formula, space group, functional, result
Rb3MoF7, "Cm, No. 8", HSE06, magnitude of the largest Mo magnetic moment within atomic spheres 1.18 μB
KTiBr4, P-1, HSE06, magnitude of the largest Ti magnetic moment within atomic spheres 0.87 μB
ludwigite-type MgFe2O2(BO3), -, HSE06, magnitude of the largest Fe magnetic moment within atomic spheres 4.00 μB
Cs2NaCuCl6, "Fm-3m, No. 225", HSE06, magnitude of the largest Cu magnetic moment within atomic spheres 0.87 μB; magnitude of the largest Cl magnetic moment within atomic spheres 0.14 μB